ScRhGe (Ima2); DFT-r2SCAN; heat of formation -1.06 eV per atom
HfSi (Cmcm), face: (0 1 0), rich: Hf; DFT-r2SCAN; γ_(010) (most stable termination, Hf-rich limit) 1.83 J m-2; work function Φ of the lowest-energy (010) surface termination at the Hf-rich limit 4.51 eV
ScTc2 (Fd-3m); DFT-r2SCAN; average energy of a set of vacancies 2.59 eV
CrZr31O15N33 (P1); DFT-r2SCAN; calculated E_g^dir 0.87 eV
ThFeAl (P-62m); DFT-r2SCAN; site magnetic moment (max.) 2.39 μB; μ_0M_s 0.00 T; absolute value of the spin polarization at E_F 0.00 %; energy advantage of parallel spin alignment over the best alternative arrangement -93 meV per magnetic atom
SrScSbS (P4/nmm); DFT-r2SCAN; surface energy of the most stable facet and termination 0.41 J m-2; work function ϕ of the energetically favoured termination of the easiest-to-form crystal face 1.71 eV
Mn2Sc3AlO8 (P21/m); r²SCAN+U; site magnetic moment (max.) 4.30 μB; μ_0M_s 0.00 T; energy advantage of parallel spin alignment over the best alternative arrangement -26 meV per magnetic atom
KSrRh4As4 (010) (Cmmm); RPBE; RPBE ΔE_ads(*C) 3.29 eV; adsorption energy of CH3 calculated with the RPBE functional 0.53 eV; DFT-RPBE adsorption energy of atomic carbon minus that of CH3 2.76 eV
Ba15CuW7ReO40 (Cm); DFT-HSE06; calculated E_g 2.39 eV
Fe3N (C2221); DFT-r2SCAN; shear modulus of elasticity 76 GPa; E 198 GPa; vs observed: Fe3N (ε, P6322): shear modulus 78 GPa, Young's modulus 203 GPa
Rb2Nb40Sb11Te4I2 (Imm2); DFT-PBEsol; total magnetic moment per atom 0.00 μB/atom
PdCu47Ge6 (P1), (001) surface; the study of adsorption in HSE06 (starting from r²SCAN's structures) (remark: on one of two sides that nearly tie); hydrogen adsorption energy calculated with the HSE06 hybrid functional 0.35 eV; difference in adsorption energy (H minus CO) at the HSE06 level 0.86 eV